Computed values

r2SCAN+rVV10 gives FeCd15Sn16As24P8 (P1) a total magnetic moment per atom of 0.00 μB per atom.
r²SCAN predicts that trigonal Al2Si2Tb(10-13) (P-3m1) has a work function of 4.21 eV.
r²SCAN predicts that Ti5Al11 (P4mm) has a density of 3.55 g/cm^3, an energy relative to the most stable decomposition products of 17 meV per atom, an energy of cohesion of 4.38 eV per atom and a DOS at EF of 0.39 per eV per atom.
r²SCAN predicts that orthorhombic Ge2Ir3La (Imma) (elements: metals) has a lowest formation energy of an AB + BA antisite defect pair of 2.97 eV.
r²SCAN predicts that tetragonal Al12La(001) (I4/mmm) has a surface formation energy of 0.95 J/m2.
DFT-LDA gives the (010) surface of Ti3Ru (Immm) a surface formation energy of 2.38 J/m2.
HSE predicts that orthorhombic Ba2BeP2 (Ibam) has a computed Eg^dir of 1.23 eV, a computed energy gap including spin-orbit interaction of 1.15 eV, a density of 4.31 g/cm^3 and an energy relative to the most stable decomposition products of -24 meV per atom.
r²SCAN predicts that alpha-Ga4GeO8 has a density of 5.61 g/cm^3, an energy relative to the most stable decomposition products of 1 meV per atom and an energy of cohesion of 4.90 eV per atom.
an estimate of Ce³⁺'s light (r2SCAN+U ΔSCF and a learned potential's force constants) predicts that aluminate sodalite Al6O12SSr4 has an estimated Ce³⁺ Stokes shift of 0.16 eV and an estimated PL linewidth of each Ce(III) doublet component at T = 300 K of 158 meV.
r²SCAN predicts that tetragonal BLiS2 (I-42d) has an E_f of -0.92 eV per atom.
r2SCAN, against HSE06's band edges predicts that sodium in an interstitial position in FeSi-type RuSi (P2_13) has an EC − ED of 0.12 eV and a deepest defect energy level (above the VBM or below the CBM, whichever is closer) of 0.12 eV.
r2SCAN+rVV10 predicts that HgBeTe2 (I-42d) has a total magnetic moment per atom of 0.00 μB per atom.